{"compound": "La₂VIr₄Si₃", "space_group": "P-4m2", "method": "HISS", "N(E) within ~0.4 eV of E_F [states/eV per atom]": 0.363, "electron spin polarization in an energy window around E_F [%]": -8.33, "max. atomic spin moment m_s [μB]": 1.805}
{"compound": "L12 PdCu₃", "system": "iridium at the palladium position, 1/8 substitution", "method": "SCAN+rVV10", "N(E) within ~0.4 eV of E_F [states/eV per atom]": 0.458}
{"compound": "MoNiB₂", "space_group": "P2₁/m", "system": "neutral carbon interstitial, 32-atom simulation cell", "method": "HISS", "N(E) within ~0.4 eV of E_F [states/eV per atom]": 0.211}
{"compound": "TaNb₂Si₂", "space_group": "P4/mbm", "system": "neutral niobium-site vacancy, 30-atom simulation cell", "method": "DFT-LDA", "N(E) within ~0.4 eV of E_F [states/eV per atom]": 0.447}
{"compound": "W₂RuNi", "space_group": "P4/mmm", "method": "DFT (r2SCAN)", "N(E) within ~0.4 eV of E_F [states/eV per atom]": 0.557}
{"compound": "CoPdNi₂Te₆", "space_group": "R3", "system": "manganese at the nickel position (next to 1 Pd and 6 Te), 1/6 substitution", "method": "DFT (r2SCAN)", "remark": "doubtful: it relaxed to a cell whose proportions differ from the given one's by over 8%", "N(E) within ~0.4 eV of E_F [states/eV per atom]": 0.591, "electron spin polarization in an energy window around E_F [%]": -4.88, "total spin magnetic moment of the cell [μB]": 5.696, "max. atomic spin moment m_s [μB]": 3.821}
{"compound": "VNbCSn", "space_group": "P-3m1", "system": "zirconium at the vanadium position, 1/8 substitution", "method": "r²SCAN+rVV10", "N(E) within ~0.4 eV of E_F [states/eV per atom]": 0.559}
{"compound": "Gd₂Pd₄Si₃Ge", "space_group": "Amm2", "method": "hybrid DFT (HSE06)", "N(E) within ~0.4 eV of E_F [states/eV per atom]": 0.375, "electron spin polarization in an energy window around E_F [%]": -6.01, "max. atomic spin moment m_s [μB]": 7.119, "excess enthalpy over a mechanical mixture of I4/mmm GdPd₂Si₂ and I4/mmm GdPd₂Ge₂ [meV atom⁻¹]": -0.996}
{"compound": "BaMg₁₁Zn", "space_group": "P-1", "system": "neutral zinc-on-magnesium antisite defect (next to 8 Mg and 2 Zn), 26-atom simulation cell", "method": "DFT (PBEsol)", "N(E) within ~0.4 eV of E_F [states/eV per atom]": 0.461}
{"compound": "HfMn", "space_group": "Fd-3m", "system": "yttrium at the hafnium position, 1/12 substitution", "method": "r²SCAN+rVV10", "remark": "doubtful: the run may have ended in a false, metastable or unconverged electronic or spin state", "N(E) within ~0.4 eV of E_F [states/eV per atom]": 0.958, "electron spin polarization in an energy window around E_F [%]": -41.75, "total spin magnetic moment of the cell [μB]": 28.02, "max. atomic spin moment m_s [μB]": 3.404}
{"compound": "rhombohedral Ni₃C", "method": "N12", "N(E) within ~0.4 eV of E_F [states/eV per atom]": 0.577}
{"compound": "WS₂O", "space_group": "P6/mmm", "method": "LAK", "N(E) within ~0.4 eV of E_F [states/eV per atom]": 0.327}